{"compound": "Sr4ZnN", "space_group": "C2/m", "method": "r²SCAN+rVV10", "plasma frequency [eV]": 1.18, "rms Fermi velocity [×10⁵ m/s]": 2.03, "resistivity times mean free path [×10⁻¹⁶ Ω m²]": 77.0, "lowest plasma frequency [eV]": 0.89, "highest plasma frequency [eV]": 1.38, "resistivity times mean free path along best axis [×10⁻¹⁶ Ω m²]": 52.4}